DFT results

With harmonic transition-state theory on optB88-vdW//rev-vdW-DF2, we obtain for H2(ads) → 2 H(ads) on Mo(110) covered with 1.1 C6H6 nm⁻² (A = 1.75 nm²) (remark: the same calculation in rev-vdW-DF2 missed its lab check on clean surfaces' barriers) a log10(k_f/s⁻¹) at 200 °C of 13.0, a log10(k_f/s⁻¹) at 300 °C of 13.1, a log10(k_f/s⁻¹) at 400 °C of 13.1, a log10 of the reverse rate constant in s⁻¹ at 300 °C, per site at unit coverages of 4.7 and a log10 of the reactive uptake coefficient at 300 °C, excluding site blocking by the layer of 0.0.

With harmonic transition-state theory on rev-vdW-DF2, we obtain for the reaction Ru(CH3C(O)CHC(CH2)O)(acac)2* → Ru(acac)2* + CH3C(O)CHC(CH2)O* on Ru(0001) precovered with 15.7 Si per nm² (1.59 nm² cell, acac: acetylacetonate) (remark: this method missed its lab check on clean surfaces' barriers; the search may have missed a lower arrangement of the layer) a log10(k_f/s⁻¹) at 200 °C of 8.5, a log10(k_f/s⁻¹) at 300 °C of 9.3, a log10(k_f/s⁻¹) at 400 °C of 9.8 and a log10 of the reverse rate constant in s⁻¹ at 300 °C, per site at unit coverages of -11.9.